Relaxed structures from a DFT study of these cases:
- an O vacancy with added F near the interface of Hf0.5Zr0.5O2/SiO2 on Si(001)
- an O vacancy near the interface of Hf0.5Zr0.5O2/SiO2 on Si(001)

They can include metastable forms and reference structures, such as a clean host or a free molecule. Learned potentials proposed many of the starting structures, and made any amorphous part.

A periodic cell (FH4Hf17O129Si122Zr16, charge +1), relaxed in HSE06:
289
Lattice="10.8885 0 0 0 10.8885 0 1.0861 -0.355 38.0228" pbc="T T T"
O 2.864 2.697 0.143
O 8.332 8.085 0.217
Si 4.032 3.829 0.305
Si 9.464 9.248 0.297
Si 1.599 1.708 0.42
Si 2.008 7.036 0.395
Si 4.11 9.367 0.444
Si 7.208 6.953 0.517
Si 7.508 1.78 0.594
Si 9.178 3.549 0.635
Si 2.828 0.029 1.628
Si 0.245 8.124 1.565
Si 8.476 -0.007 1.732
Si 5.67 2.756 1.674
Si 3.024 5.435 1.73
Si 8.308 5.36 1.816
Si 5.637 8.168 1.762
Si 0.107 2.731 1.862
Si 4.272 1.349 2.992
Si 9.789 6.763 3.012
Si 1.535 9.504 3.015
Si 1.563 4.125 3.081
Si 4.347 6.768 3.139
Si 7.036 9.541 3.066
Si 9.788 1.262 3.203
Si 6.928 4.074 3.175
Si 5.629 -0.006 4.395
Si 2.93 2.706 4.388
Si 8.353 2.672 4.446
Si 0.216 5.454 4.45
Si 8.408 8.132 4.381
Si 2.917 8.155 4.394
Si 5.645 5.432 4.549
Si 0.258 10.802 4.506
Si 1.61 1.336 5.798
Si 6.986 1.325 5.789
Si 4.255 4.043 5.815
Si 9.737 4.053 5.782
Si 1.574 6.807 5.788
Si 7.063 6.799 5.814
Si 4.289 9.504 5.772
Si 9.739 9.458 5.806
Si 8.364 -0.044 7.119
Si 0.216 2.688 7.139
Si 5.642 2.688 7.146
Si 2.911 5.431 7.142
Si 5.665 8.152 7.144
Si 2.955 -0.023 7.165
Si 8.397 5.408 7.169
Si 0.211 8.117 7.169
Si 4.319 1.335 8.53
Si 9.721 1.316 8.48
Si 7.009 4.036 8.504
Si 1.566 4.07 8.499
Si 4.298 6.765 8.494
Si 9.753 6.76 8.542
Si 1.575 9.486 8.504
Si 7.032 9.504 8.51
Si 11.061 -0.065 9.832
Si 2.958 2.735 9.842
Si 5.699 -0.018 9.875
Si 8.357 2.659 9.859
Si 5.65 5.395 9.858
Si 11.101 5.391 9.894
Si 2.955 8.133 9.857
Si 8.375 8.13 9.876
Si 1.564 1.332 11.082
Si 9.697 4.023 11.212
Si 1.593 6.769 11.218
Si 6.998 6.759 11.21
Si 4.357 9.488 11.196
Si 7.034 1.315 11.295
Si 4.326 4.05 11.274
Si 9.712 9.49 11.264
Si 2.971 0.035 12.404
Si 11.075 2.598 12.464
Si 8.332 5.396 12.569
Si 2.974 5.457 12.6
Si 5.693 8.126 12.608
Si 11.11 8.119 12.57
Si 8.339 -0.087 12.695
Si 5.684 2.68 12.67
Si 1.556 3.99 13.736
Si 1.676 9.542 13.739
Si 4.287 1.253 13.934
Si 9.727 6.75 13.906
Si 9.789 1.258 13.956
Si 4.285 6.853 14.02
Si 7.018 4.069 14.053
Si 7.003 9.424 14.129
Si 2.644 2.454 15.091
Si 10.936 5.133 15.061
Si 0.582 0.114 15.171
Si 8.736 2.915 15.211
Si 3.304 8.685 15.175
Si 5.099 10.328 15.223
Si 5.856 5.725 15.338
Si 8.236 7.793 15.416
O 1.564 1.341 15.591
O 9.854 4.033 15.688
O 7.065 6.724 15.806
H 0.826 5.778 16.14
O 3.066 3.172 16.493
H 5.375 -0.148 16.63
O 8.188 2.17 16.57
O 2.516 8.493 16.64
O 11.305 10.206 16.605
O 5.072 5.388 16.739
O 8.971 8.103 16.873
Si 1.396 9.277 17.515
O 6.494 3.6 17.904
Si 7.856 2.747 18.036
Si 2.553 3.315 18.012
O 10.045 5.922 17.954
O 1.064 3.998 18.078
Si 5.284 4.639 18.143
Si 9.822 7.513 18.114
O 11.261 8.247 18.255
O 9.216 3.502 18.539
Si 10.5 4.514 18.62
O 2.23 10.131 18.633
O 2.424 1.886 18.742
O 3.828 4.111 18.677
O 7.398 1.597 19.059
O 5.892 5.589 19.319
O 8.989 7.745 19.533
Si 2.085 0.56 19.568
O 11.39 0.55 19.98
O 6.341 10.177 19.967
O 8.897 -0.105 20.174
Si 7.393 0.515 20.225
O 10.727 4.797 20.197
Si 6.355 5.335 20.841
Si 10.303 -0.157 20.886
O 2.939 0.557 20.941
Si 9.166 8.1 21.085
O 7.835 4.791 21.201
O 10.467 9.096 21.226
Hf 5.887 8.916 21.375
O 5.284 4.304 21.522
O 6.319 6.829 21.501
O 7.197 1.107 21.705
O 3.194 5.86 21.745
Zr 9.781 4.715 21.848
O 4.044 8.349 21.937
O 7.885 8.735 21.915
O 9.43 6.829 22.081
F 10.125 2.739 22.21
O 2.888 3.224 22.244
Si 3.883 4.485 22.266
O 1.459 7.79 22.275
O 10.511 0.221 22.442
Si 2.943 7.284 22.457
O 5.282 10.407 22.658
Hf 3.166 1.125 22.819
O 11.331 4.989 23.19
Zr 7.596 6.757 23.34
Zr 11.544 9.319 23.299
O 2.454 10.058 23.381
Hf 6.577 0.923 23.599
O 1.497 1.853 23.63
O 4.914 2.044 23.622
O 3.824 4.715 23.913
O 6.484 5.157 23.861
Hf 10.381 1.608 24.025
O 8.379 2.082 24.038
O 8.871 5.017 23.95
O 5.871 7.732 24.045
O 3.317 7.318 24.115
Hf 1.819 3.885 24.202
Zr 4.411 9.299 24.222
Zr 10.428 6.11 24.831
O 8.712 7.551 24.822
O 11.453 7.933 24.788
O 10.699 -0.187 24.857
O 6.256 10.231 24.937
Hf 5.043 6.028 25.036
O 3.716 0.398 25.09
Zr 7.502 3.722 25.059
O 10.997 3.155 25.282
O 1.39 5.555 25.529
O 6.577 1.762 25.587
Zr 4.55 2.28 25.781
O 2.691 3.054 25.891
O 5.585 4.11 25.939
Hf 2.163 7.379 26.121
O 3.714 8.854 26.119
O 6.702 6.357 26.368
O 3.776 6.122 26.573
O 8.627 9.839 26.593
O 9.768 6.075 26.679
Zr 6.822 -0.177 26.835
O 1.476 0.855 26.945
O 7.991 3.826 26.949
Hf 8.298 7.668 26.858
Hf 10.536 10.507 26.902
O 1.284 9.191 26.975
Zr 3.021 10.545 27.02
O 9.946 1.548 27.106
Hf 0.93 2.793 27.22
O 4.719 0.944 27.385
O 6.538 8.865 27.629
Zr 6.51 4.999 27.946
O 1.926 6.943 28.141
O 9.966 7.994 28.115
O 7.287 1.214 28.236
O 10.393 4.001 28.257
O 2.274 3.805 28.37
Hf 8.885 2.58 28.468
O 4.933 3.715 28.467
Zr 3.372 5.522 28.576
O 8.013 6.259 28.606
Hf 9.943 5.931 28.852
O 5.216 6.453 28.916
O 2.771 9.79 28.981
O 10.615 10.398 28.96
Zr 11.712 8.572 29.09
Zr 5.621 1.959 29.274
O 0.901 1.938 29.427
O 7.307 3.54 29.47
Hf 5.79 8.384 29.475
O 5.432 10.525 29.692
O 3.75 1.566 29.944
O 11.072 6.983 30.199
O 9.255 1.936 30.341
Hf 2.353 3.008 30.283
O 2.909 5.124 30.439
O 7.388 8.248 30.47
Hf 3.655 10.43 30.612
Zr 10.889 0.55 30.687
O 9.553 4.722 30.82
O 4.44 8.539 30.975
O 11.756 9.41 30.991
O 5.845 2.574 31.317
Zr 7.923 3.306 31.503
O 1.974 0.907 31.665
O 1.055 3.736 31.726
Si 10.583 4.55 32.046
Si 7.721 8.459 32.035
O 3.5 3.415 32.145
O 7.082 4.998 32.172
O 2.411 7.255 32.336
O 9.181 7.901 32.289
Hf 11.166 7.913 32.264
O 9.88 0.184 32.377
O 7.478 10.011 32.382
Si 4.831 2.644 32.599
Zr 2.52 5.225 32.567
O 7.796 1.758 32.704
O 11.238 5.86 32.706
O 3.214 9.884 32.762
O 4.272 1.146 32.927
O 6.519 7.654 32.863
Si 8.402 0.304 33.017
O 4.749 6.009 33.044
Si 2.755 0.52 33.065
Hf 4.065 8 33.057
O 9.776 3.637 33.151
Si 6.394 6.003 33.201
O 5.427 3.342 33.939
O 11.185 8.757 34.043
O 1.93 0.82 34.377
O 2.45 5.263 34.505
O 8.249 0.107 34.628
O 7.199 5.883 34.606
Si 9.994 3.466 34.821
O 3.421 7.668 34.902
O 11.518 2.909 35.157
O 8.8 2.53 35.325
O 9.268 7.485 35.344
O 3.487 2.557 35.406
O 9.639 4.935 35.37
Si 1.96 1.973 35.534
Si 5.112 2.817 35.474
Si 2.456 6.507 35.545
Si 10.755 8.169 35.478
O 6.206 1.6 35.598
Si 8.494 6.084 35.582
Si 7.815 1.276 35.658
O 11.836 7.019 35.814
O 5.435 3.808 36.722
O 10.808 9.233 36.724
O 1.879 1.266 36.984
O 2.879 5.919 36.992
O 8.163 0.817 37.149
O 7.873 6.002 37.073
H 10.724 3.603 37.315
H 5.845 9.579 37.253
O 4.112 7.882 37.991

A periodic cell (H4Hf17O130Si122Zr16), relaxed in r2SCAN:
289
Lattice="10.8885 0 0 0 10.8885 0 1.0861 -0.355 38.0228" pbc="T T T"
O 2.864 2.708 0.141
O 8.33 8.091 0.209
Si 4.035 3.842 0.293
Si 9.465 9.255 0.276
Si 1.596 1.717 0.411
Si 2.011 7.033 0.379
Si 4.116 9.368 0.426
Si 7.209 6.952 0.507
Si 7.514 1.784 0.571
Si 9.189 3.558 0.609
Si 0.25 8.128 1.548
Si 2.831 0.032 1.612
Si 8.483 0.002 1.72
Si 5.679 2.763 1.658
Si 3.029 5.442 1.727
Si 8.316 5.361 1.804
Si 5.641 8.172 1.754
Si 0.108 2.74 1.857
Si 4.279 1.352 2.979
Si 9.796 6.768 3.003
Si 1.542 9.506 3.004
Si 1.569 4.129 3.078
Si 4.351 6.775 3.135
Si 7.043 9.547 3.057
Si 9.792 1.267 3.199
Si 6.937 4.076 3.167
Si 5.636 -0.003 4.391
Si 2.938 2.708 4.383
Si 8.358 2.675 4.449
Si 0.222 5.459 4.448
Si 8.414 8.136 4.376
Si 2.922 8.159 4.393
Si 5.653 5.436 4.543
Si 0.265 10.805 4.499
Si 1.618 1.337 5.796
Si 6.992 1.326 5.792
Si 4.263 4.045 5.813
Si 9.745 4.056 5.785
Si 1.581 6.81 5.791
Si 7.07 6.802 5.813
Si 4.296 9.508 5.772
Si 9.747 9.461 5.805
Si 8.372 -0.044 7.125
Si 0.225 2.689 7.144
Si 2.919 5.431 7.146
Si 5.673 8.153 7.149
Si 2.962 -0.021 7.169
Si 5.648 2.691 7.151
Si 8.403 5.411 7.173
Si 0.217 8.119 7.174
Si 4.327 1.336 8.537
Si 9.73 1.316 8.488
Si 7.017 4.038 8.511
Si 1.575 4.07 8.509
Si 4.308 6.764 8.503
Si 1.582 9.486 8.51
Si 7.041 9.503 8.519
Si 9.76 6.761 8.55
Si 11.069 -0.066 9.845
Si 5.708 -0.017 9.884
Si 2.966 2.734 9.856
Si 8.364 2.659 9.869
Si 5.66 5.395 9.872
Si 11.107 5.39 9.906
Si 2.961 8.132 9.866
Si 8.383 8.127 9.89
Si 1.572 1.33 11.099
Si 9.703 4.021 11.229
Si 1.6 6.768 11.23
Si 7.011 6.754 11.232
Si 4.365 9.488 11.206
Si 7.043 1.315 11.309
Si 4.338 4.048 11.29
Si 9.72 9.487 11.281
Si 2.979 0.031 12.421
Si 11.081 2.595 12.482
Si 8.342 5.388 12.602
Si 2.981 5.454 12.614
Si 5.7 8.127 12.622
Si 11.119 8.115 12.591
Si 8.347 -0.087 12.714
Si 5.697 2.679 12.694
Si 1.563 3.986 13.75
Si 1.686 9.54 13.76
Si 9.741 6.746 13.937
Si 4.297 1.25 13.955
Si 9.798 1.252 13.98
Si 4.293 6.851 14.032
Si 7.029 4.058 14.095
Si 7.009 9.425 14.151
Si 2.655 2.456 15.11
Si 10.96 5.131 15.093
Si 0.592 0.108 15.199
Si 3.308 8.675 15.201
Si 8.755 2.9 15.257
Si 5.104 10.326 15.254
Si 5.857 5.725 15.36
Si 8.248 7.796 15.441
O 1.577 1.339 15.612
O 9.882 4.022 15.711
O 7.072 6.724 15.822
H 0.881 5.783 16.144
O 3.088 3.187 16.497
O 8.231 2.144 16.615
O 11.313 10.194 16.625
H 5.381 -0.141 16.658
O 5.047 5.413 16.748
O 2.513 8.468 16.653
O 8.977 8.125 16.886
Si 1.402 9.262 17.545
O 6.501 3.613 17.825
O 10.041 5.911 17.881
Si 2.561 3.316 18.023
Si 7.858 2.763 18.068
O 1.063 3.982 18.059
Si 5.293 4.641 18.144
Si 9.822 7.493 18.126
O 11.265 8.229 18.269
O 9.213 3.525 18.57
Si 10.511 4.537 18.634
O 2.256 10.119 18.639
O 2.458 1.871 18.723
O 3.838 4.113 18.686
O 7.344 1.654 19.109
O 5.933 5.578 19.302
O 8.983 7.694 19.533
Si 2.094 0.559 19.574
O 11.387 0.56 19.916
O 6.333 10.191 19.975
O 8.896 -0.071 20.123
Si 7.389 0.528 20.247
O 10.776 4.906 20.166
Si 10.307 -0.151 20.837
Si 6.372 5.349 20.843
O 2.926 0.554 20.954
Si 9.2 8.08 21.085
O 10.486 9.098 21.133
O 7.851 4.849 21.236
Hf 5.899 8.941 21.407
O 5.294 4.301 21.497
O 6.289 6.853 21.477
O 7.213 1.083 21.741
O 3.216 5.868 21.712
Zr 9.852 4.606 21.859
O 4.043 8.366 21.924
O 7.907 8.743 21.889
O 9.483 6.86 22.121
O 10.192 2.756 22.215
O 2.895 3.221 22.216
Si 3.89 4.486 22.244
O 1.465 7.804 22.242
O 10.53 0.185 22.4
Si 2.944 7.286 22.433
O 5.238 10.456 22.661
Hf 3.201 1.125 22.842
O 11.417 5.078 23.196
Zr 7.635 6.736 23.282
Zr 11.539 9.334 23.282
O 2.468 10.058 23.401
Hf 6.565 0.934 23.634
O 1.562 1.831 23.692
O 4.927 2.088 23.656
O 6.491 5.157 23.835
Hf 10.365 1.69 23.869
O 3.829 4.724 23.892
O 8.896 4.997 23.951
O 5.876 7.742 23.999
O 8.34 2.067 24.067
O 3.313 7.31 24.101
Hf 1.828 3.881 24.171
Zr 4.409 9.294 24.218
O 10.696 -0.18 24.813
Zr 10.445 6.108 24.814
O 8.702 7.548 24.815
O 11.467 7.93 24.783
O 6.278 10.21 24.923
Zr 7.524 3.727 25.041
Hf 5.05 6.047 24.997
O 3.74 0.413 25.113
O 10.981 3.195 25.243
O 6.565 1.74 25.649
O 1.396 5.546 25.577
Zr 4.553 2.316 25.854
O 2.687 3.093 25.902
O 5.601 4.135 25.915
Hf 2.161 7.376 26.102
O 3.725 8.841 26.125
O 6.694 6.371 26.355
O 3.795 6.12 26.56
O 8.636 9.828 26.593
O 9.752 6.072 26.682
Zr 6.828 -0.181 26.83
Hf 8.295 7.664 26.836
Hf 10.542 10.545 26.821
O 1.477 0.888 26.941
O 7.994 3.818 26.956
O 1.269 9.199 26.957
Zr 3.016 10.548 27.005
O 9.943 1.573 27.102
Hf 0.902 2.824 27.154
O 4.72 0.91 27.43
O 6.523 8.85 27.634
Zr 6.485 4.988 27.913
O 1.909 6.943 28.133
O 9.937 7.977 28.135
O 7.31 1.183 28.266
O 10.388 4.005 28.262
O 4.909 3.637 28.371
O 2.243 3.791 28.373
Hf 8.881 2.584 28.468
Zr 3.336 5.512 28.545
O 7.986 6.242 28.611
Hf 9.918 5.931 28.846
O 5.196 6.424 28.926
O 10.595 10.404 28.935
O 2.759 9.776 28.979
Zr 11.683 8.582 29.07
Zr 5.617 1.923 29.269
O 0.87 1.932 29.449
O 7.273 3.529 29.469
Hf 5.773 8.354 29.463
O 5.426 10.505 29.728
O 3.729 1.546 29.957
O 11.059 6.975 30.213
Hf 2.332 2.986 30.275
O 9.226 1.942 30.361
O 2.925 5.106 30.442
O 7.367 8.214 30.474
Hf 3.632 10.408 30.608
Zr 10.865 0.54 30.673
O 9.519 4.73 30.815
O 4.416 8.505 30.974
O 11.748 9.41 30.993
O 5.813 2.579 31.323
Zr 7.894 3.298 31.493
O 1.964 0.902 31.68
O 1.026 3.737 31.713
Si 10.552 4.551 32.035
Si 7.69 8.452 32.038
O 3.459 3.386 32.175
O 7.067 5.011 32.164
Hf 11.142 7.904 32.238
O 2.38 7.251 32.332
O 9.152 7.901 32.313
O 9.855 0.172 32.392
O 7.44 10.008 32.373
Zr 2.492 5.213 32.55
Si 4.809 2.637 32.608
O 7.755 1.754 32.73
O 11.199 5.855 32.723
O 3.204 9.871 32.775
O 6.486 7.655 32.88
Si 8.372 0.295 33.014
O 4.271 1.139 32.974
O 4.721 5.99 33.046
Hf 4.043 7.989 33.039
Si 2.748 0.511 33.071
O 9.748 3.625 33.143
Si 6.366 5.998 33.199
O 5.422 3.355 33.94
O 11.191 8.747 34.034
O 1.924 0.806 34.393
O 2.421 5.237 34.51
O 8.219 0.089 34.632
O 7.176 5.871 34.609
Si 9.973 3.461 34.804
O 3.397 7.655 34.902
O 11.498 2.904 35.149
O 8.782 2.528 35.336
O 9.251 7.488 35.344
O 3.473 2.573 35.419
O 9.63 4.933 35.366
Si 1.947 1.978 35.525
Si 5.099 2.831 35.467
Si 2.435 6.49 35.535
Si 10.747 8.161 35.461
Si 7.795 1.269 35.649
O 6.184 1.605 35.618
Si 8.481 6.08 35.568
O 11.815 7.005 35.836
O 5.429 3.831 36.715
O 10.8 9.242 36.705
O 1.861 1.28 36.987
O 2.873 5.901 36.988
O 8.153 0.798 37.143
O 7.867 5.995 37.07
H 5.857 9.581 37.24
H 10.758 3.627 37.302
O 4.122 7.875 37.972

A periodic cell (FH4Hf17O130Si122Zr16, charge -1), relaxed in r2SCAN:
290
Lattice="10.8885 0 0 0 10.8885 0 1.0861 -0.355 38.0228" pbc="T T T"
O 2.867 2.705 0.154
O 8.33 8.089 0.204
Si 9.474 9.246 0.249
Si 4.043 3.835 0.283
Si 1.601 1.708 0.411
Si 2.018 7.025 0.358
Si 4.12 9.365 0.411
Si 7.214 6.944 0.49
Si 7.522 1.775 0.554
Si 9.197 3.555 0.594
Si 0.257 8.124 1.528
Si 2.84 0.027 1.607
Si 5.689 2.759 1.645
Si 8.498 -0.002 1.702
Si 3.038 5.442 1.713
Si 5.647 8.17 1.737
Si 0.113 2.74 1.849
Si 8.323 5.358 1.792
Si 4.287 1.353 2.968
Si 9.802 6.77 2.987
Si 1.544 9.503 2.991
Si 7.05 9.549 3.038
Si 1.574 4.134 3.064
Si 4.355 6.779 3.122
Si 9.796 1.268 3.187
Si 6.942 4.076 3.154
Si 5.644 0.001 4.377
Si 2.943 2.713 4.369
Si 8.363 2.678 4.438
Si 0.229 5.464 4.435
Si 8.42 8.141 4.36
Si 2.926 8.163 4.382
Si 5.659 5.441 4.528
Si 0.271 10.809 4.486
Si 1.622 1.345 5.781
Si 6.996 1.333 5.78
Si 4.265 4.054 5.797
Si 9.749 4.064 5.771
Si 1.583 6.817 5.78
Si 7.074 6.81 5.798
Si 4.301 9.516 5.759
Si 9.75 9.47 5.79
Si 8.376 -0.035 7.113
Si 0.23 2.7 7.129
Si 5.651 2.702 7.135
Si 2.924 5.442 7.134
Si 5.678 8.163 7.135
Si 2.967 -0.009 7.155
Si 8.408 5.422 7.159
Si 0.219 8.13 7.16
Si 9.732 1.33 8.474
Si 4.33 1.351 8.523
Si 1.578 4.084 8.495
Si 7.014 4.054 8.495
Si 4.311 6.779 8.491
Si 9.759 6.776 8.537
Si 1.585 9.499 8.494
Si 7.044 9.514 8.509
Si 11.073 -0.053 9.828
Si 8.362 2.677 9.849
Si 2.974 2.755 9.842
Si 5.708 -0.004 9.871
Si 5.664 5.415 9.863
Si 11.111 5.411 9.889
Si 8.382 8.139 9.885
Si 2.966 8.152 9.853
Si 1.58 1.345 11.075
Si 9.694 4.05 11.2
Si 1.605 6.791 11.217
Si 7.004 6.775 11.237
Si 4.366 9.505 11.199
Si 7.042 1.333 11.289
Si 4.338 4.076 11.282
Si 9.725 9.502 11.268
Si 2.981 0.052 12.412
Si 11.077 2.621 12.43
Si 8.345 5.41 12.597
Si 2.986 5.492 12.611
Si 11.131 8.139 12.583
Si 5.69 8.15 12.634
Si 8.345 -0.071 12.69
Si 5.7 2.702 12.674
Si 1.545 4.012 13.701
Si 1.69 9.568 13.761
Si 4.297 1.281 13.938
Si 9.806 1.282 13.921
Si 9.749 6.777 13.928
Si 7.027 4.074 14.08
Si 4.271 6.894 14.066
Si 7.015 9.455 14.148
Si 2.638 2.494 15.063
Si 10.956 5.145 15.072
Si 0.574 0.149 15.172
Si 8.76 2.898 15.22
Si 3.304 8.754 15.248
Si 5.861 5.745 15.347
Si 5.12 10.377 15.253
Si 8.26 7.826 15.443
O 1.579 1.366 15.588
O 9.874 4.033 15.669
O 7.091 6.737 15.756
H 0.876 5.777 16.137
O 3.049 3.313 16.4
H 5.408 -0.073 16.647
O 8.279 2.076 16.55
O 11.223 10.239 16.581
O 2.517 8.663 16.708
O 5.105 5.444 16.753
O 8.951 8.119 16.902
O 6.44 3.46 17.615
Si 1.31 9.362 17.568
O 10.042 5.923 17.918
Si 7.84 2.71 17.989
Si 2.572 3.367 17.953
O 1.052 3.98 18.047
Si 5.333 4.557 18.086
Si 9.805 7.508 18.157
O 11.25 8.228 18.215
O 9.174 3.534 18.459
O 2.614 1.885 18.562
O 3.838 4.159 18.618
Si 10.482 4.512 18.614
O 1.959 10.26 18.738
O 7.389 1.647 19.086
F 5.34 7.923 19.131
O 6.094 5.276 19.3
Si 2.015 0.775 19.565
O 9.002 7.746 19.561
O 11.38 1.258 19.885
O 6.555 10.257 20.108
O 10.715 4.778 20.177
Si 7.454 0.673 20.38
O 9.046 0.333 20.512
Hf 5.901 8.541 20.828
O 2.847 0.659 20.927
Si 6.405 5.04 20.863
Si 10.347 1.061 21.093
O 7.855 4.438 21.184
Si 9.162 8.022 21.165
O 5.262 4.072 21.505
O 6.33 6.544 21.477
O 10.333 8.982 21.55
O 3.376 5.856 21.671
O 7.037 1.373 21.759
Zr 9.767 4.516 21.85
O 7.739 8.523 21.842
O 10.061 2.458 21.933
O 9.33 6.629 22.039
O 4.258 8.365 21.994
O 1.641 7.808 22.08
O 2.821 3.226 22.235
Si 3.891 4.423 22.256
O 10.986 0.305 22.376
Si 3.086 7.274 22.389
O 4.983 -0.148 22.728
Hf 3.227 1.079 22.837
Zr 0.681 9.263 23.114
O 11.336 4.862 23.184
Zr 7.572 6.729 23.311
O 2.519 10.047 23.409
Hf 6.443 0.997 23.608
O 1.587 1.845 23.812
O 4.865 2.22 23.792
O 6.472 5.095 23.827
O 3.808 4.716 23.895
Hf 10.436 1.59 23.986
O 8.873 4.927 23.952
O 8.409 2.061 24.076
O 3.344 7.27 24.057
O 5.898 7.663 24.114
Zr 4.486 9.299 24.101
Hf 1.869 3.842 24.218
O 11.482 7.847 24.661
O 10.602 -0.223 24.794
Zr 10.434 6.042 24.791
O 8.732 7.491 24.824
O 6.322 10.183 24.829
Zr 7.532 3.683 25.032
Hf 5.048 6.002 25.008
O 3.752 0.445 25.198
O 10.973 3.149 25.31
O 1.397 5.521 25.531
O 6.573 1.702 25.665
O 5.618 4.124 25.941
Zr 4.56 2.309 25.975
O 2.688 3.082 25.987
Hf 2.158 7.371 26.006
O 3.709 8.812 26.031
O 6.711 6.309 26.379
O 3.774 6.095 26.557
O 8.623 9.75 26.597
O 9.766 6.013 26.673
Zr 6.811 -0.226 26.76
Hf 8.293 7.601 26.826
Hf 10.521 10.47 26.818
O 1.452 0.816 26.935
O 1.243 9.133 26.908
Zr 3.027 10.489 26.936
O 7.996 3.755 26.968
O 9.932 1.498 27.101
Hf 0.908 2.753 27.182
O 4.772 0.769 27.475
O 6.483 8.811 27.618
Zr 6.471 4.901 27.9
O 1.875 6.902 28.087
O 9.931 7.922 28.137
O 7.332 1.074 28.266
O 4.929 3.438 28.272
O 10.381 3.933 28.28
Hf 8.862 2.514 28.444
O 2.229 3.774 28.407
Zr 3.286 5.511 28.515
O 7.991 6.156 28.617
Hf 9.919 5.868 28.826
O 5.179 6.346 28.916
O 2.768 9.681 28.94
O 10.596 10.348 28.932
Zr 11.689 8.524 29.039
Zr 5.633 1.782 29.274
Hf 5.756 8.295 29.437
O 0.902 1.871 29.452
O 7.255 3.441 29.473
O 5.415 10.434 29.791
O 3.721 1.468 29.969
O 11.071 6.923 30.206
Hf 2.361 2.94 30.275
O 9.24 1.889 30.355
O 2.965 5.068 30.448
O 7.354 8.171 30.453
Hf 3.583 10.328 30.586
Zr 10.871 0.495 30.658
O 9.515 4.677 30.82
O 4.388 8.421 30.958
O 0.904 9.36 30.973
O 5.813 2.512 31.334
Zr 7.894 3.241 31.469
O 1.966 0.849 31.7
O 1.036 3.699 31.697
Si 10.559 4.503 32.028
Si 7.694 8.408 32.01
O 3.463 3.334 32.186
O 7.076 4.956 32.162
Hf 11.152 7.855 32.202
O 2.379 7.205 32.337
O 9.159 7.861 32.283
O 9.869 0.113 32.39
O 7.45 9.961 32.369
Zr 2.497 5.169 32.527
Si 4.816 2.587 32.614
O 7.776 1.708 32.732
O 11.202 5.809 32.717
O 3.225 9.826 32.779
O 6.497 7.607 32.863
Si 8.386 0.246 33.005
O 4.277 1.106 33.031
O 4.732 5.943 33.045
Hf 4.057 7.941 33.011
Si 2.763 0.464 33.08
O 9.773 3.576 33.148
Si 6.376 5.952 33.185
O 5.431 3.323 33.941
O 11.199 8.703 34.009
O 1.938 0.757 34.408
O 2.43 5.198 34.503
O 8.226 0.048 34.63
O 7.188 5.835 34.601
Si 9.987 3.423 34.798
O 3.414 7.621 34.892
O 11.51 2.865 35.159
O 8.797 2.491 35.341
O 9.265 7.452 35.336
O 3.482 2.54 35.436
O 9.639 4.893 35.369
Si 10.762 8.127 35.435
Si 1.958 1.939 35.523
Si 5.108 2.8 35.461
Si 2.449 6.458 35.513
Si 7.805 1.235 35.637
O 6.196 1.577 35.625
Si 8.492 6.045 35.553
O 11.831 6.978 35.833
O 5.438 3.808 36.708
O 10.807 9.216 36.679
O 1.868 1.253 36.995
O 2.887 5.882 36.978
O 8.16 0.768 37.139
O 7.877 5.976 37.061
H 5.859 9.584 37.227
H 10.777 3.63 37.295
O 4.125 7.875 37.961
